{"compound": "realgar (As₄S₄)", "space_group": "P2₁/c", "system": "temperature: 600, bands: hse06, doping: 21", "method": "r2SCAN's bands fitted to HSE06's (with spin-orbit coupling)", "band gap of the bands used, in HSE06 with spin-orbit coupling, negative for an overlap [eV]": 2.25}
{"compound": "trigonal ordered HfTe₀.₇₅Se₁.₂₅", "space_group": "P3m1", "system": "temperature: 300, bands: hse06, doping: 20", "method": "r2SCAN's bands fitted to HSE06's (with spin-orbit coupling)", "band gap of the bands used, in HSE06 with spin-orbit coupling, negative for an overlap [eV]": 0.26}
{"compound": "orthorhombic Cs₂TiTe₃", "space_group": "Cmcm", "system": "temperature: 600, bands: hse06, doping: 21", "method": "r2SCAN's bands fitted to HSE06's (with spin-orbit coupling)", "band gap of the bands used, in HSE06 with spin-orbit coupling, negative for an overlap [eV]": 1.11}
{"compound": "delafossite AgAlO₂", "space_group": "R3̄m", "system": "temperature: 600, bands: hse06, doping: 21", "method": "r2SCAN's bands fitted to HSE06's (with spin-orbit coupling)", "band gap of the bands used, in HSE06 with spin-orbit coupling, negative for an overlap [eV]": 2.79}